{"compound": "hafnium(IV) oxide", "space_group": "Pca2_1", "system": "Mg at the Hf position, overall spin moment 0 μB when the defect charge is 0, 1 μB when it is -1", "method": "HISS", "remark": "one charge is never the lowest (negative U); such values missed their lab check", "E_rel (q = -1, from the q = 0 geometry) [eV]": 4.74}
{"compound": "alpha-aluminum(III) oxide", "system": "Ge at the Al position, overall spin moment 0 μB when the defect charge is -1, 1 μB when it is -2", "method": "DD-r2SCAN", "remark": "one charge is never the lowest (negative U); such values missed their lab check", "E_rel (q = -1, from the q = -2 geometry) [eV]": 1.84, "Huang–Rhys factor for lattice relaxation after the charge-state change -2 → -1, evaluated in charge state -1": 56, "ħΩ (charge -1, -1/-2 configuration coordinate) [meV]": 28, "E_rel (q = -2, from the q = -1 geometry) [eV]": 2.12, "Huang–Rhys factor for lattice relaxation after the charge-state change -1 → -2, evaluated in charge state -2": 70, "ħΩ (charge -2, -1/-2 configuration coordinate) [meV]": 26}
{"compound": "gallium monoarsenide", "system": "Pt in an interstitial position", "method": "r2SCAN with HSE06 band edges", "remark": "a lower state may be missing; unreliable, as a larger cell changes the relaxation energy greatly", "lattice relaxation energy for electron capture by the +1 charge state [eV]": 0.15}
{"compound": "c-diindium trioxide", "system": "complex formed by F at the O position and an In-site vacancy, In site type: 6 × O at mean 2.19 Å, spin polarization 1 μB at q = +1 and 0 μB at q = 0", "method": "HSE06", "remark": "one charge is never the lowest (negative U); a lower electronic state was found; such values missed their lab check", "E_rel (q = +1, from the q = 0 geometry) [eV]": 1.41, "Huang–Rhys factor for lattice relaxation after the charge-state change 0 → +1, evaluated in charge state +1": 41, "ħΩ (charge +1, +1/0 configuration coordinate) [meV]": 31, "E_rel (q = 0, from the q = +1 geometry) [eV]": 1.46, "Huang–Rhys factor for lattice relaxation after the charge-state change +1 → 0, evaluated in charge state 0": 44, "ħΩ (charge 0, +1/0 configuration coordinate) [meV]": 30}